V3Zn2Ag2YO12 (space group I41/acd, no. 142), temperature: 300 by DFT-r2SCAN => lattice thermal conductivity in its best direction at 300 K by the Boltzmann equation in r2SCAN 1.66 W/(m K), mean lattice thermal conductivity with one isotope of each element at 300 K by the Boltzmann equation in r2SCAN 1.42 W/(m K), share of the heat-carrying phonons' scattering that is by four-phonon collisions at 300 K by the Boltzmann equation in r2SCAN 11.0 %, free path beyond which half of the heat is carried at 300 K by the Boltzmann equation in r2SCAN 15.3 nm, lattice thermal conductivity along a at 300 K by the Boltzmann equation in r2SCAN 1.29 W/(m K), lattice thermal conductivity along b at 300 K by the Boltzmann equation in r2SCAN 1.29 W/(m K)
WTiMgBa3O9 (space group P63mc, no. 186) by DFT-HSE06 => calculated band gap 4.44 eV
Au2CaO6 (space group P42/mnm, no. 136) by DFT-r2SCAN => calculated band gap 0.00 eV
Cu3Na3SeS2 (space group Cmcm, no. 63) by DFT-HSE06 => calculated band gap 1.74 eV
Ti5CS4 (space group R-3m, no. 166), spin-orbit: if heavy by phonons alone in r2SCAN, at 300 K => phonon-limited resistivity at 300 K in r2SCAN, with any correction for spin-orbit coupling 44.18 μΩ cm, mean free path of electrons at 300 K in r2SCAN, with any correction for spin-orbit coupling 8.5 nm
Al9Mg5YC10 (space group P1, no. 1) by r2SCANh (remark: without LO-TO splitting) => highest zone-center phonon 760 cm-1
TiZr6N6H2 (space group R-3m, no. 166) by DFT-r2SCAN => formation energy -1.66 eV/atom
Nb8TaO (space group Fmmm, no. 69) by DFT-r2SCAN => volume 16.9 Å³/atom
AgGe2P3(310) slab (space group Cmc21, no. 36) by r2SCAN+rVV10 => surface energy 0.71 J/m2
Lu5YN4 (space group R-3m) by DFT-r2SCAN => shear modulus 58 GPa, Young's modulus 149 GPa
FeB-type MnB by DFT-r2SCAN => bulk modulus 271 GPa
BiInLaSb (space group C2/m, no. 12) by r2SCAN+rVV10 => magnetic moment 0.00 μB/atom